Simulation summary

Calculations on cobalt nickel silicide (CoNi3Si8) [Pm-3m, #221] ((110) plane strained biaxially by +0.8%) with PBEsol yield a V/N of 12.9 Å^3/atom.
With PET-OMat-S (machine-learned potential), we obtain for ordered Ta3Sn0.5Ge0.5 [Pm-3, #200] ((001) plane strained biaxially by +0.5%) a V/N of 18.2 Å^3/atom.